DFT results

At the r2SCAN level, Nb₄CAs₂ (space group Pbam) shows a mean imaginary dielectric constant ε₂ due to interband transitions at wavelengths of 800 to 2500 nm of 39.

At the r2SCAN level, La₂Rh₄InGe₃ (space group P-4m2) shows a mean imaginary dielectric constant ε₂ due to interband transitions at wavelengths of 800 to 2500 nm of 37.

At the r2SCAN level, CrB-type ThIr shows a mean imaginary dielectric constant ε₂ due to interband transitions at wavelengths of 800 to 2500 nm of 19.

At the r2SCAN+rVV10 level, LaSnTe (space group I4/mmm) shows a mean imaginary dielectric constant ε₂ due to interband transitions at wavelengths of 800 to 2500 nm of 11.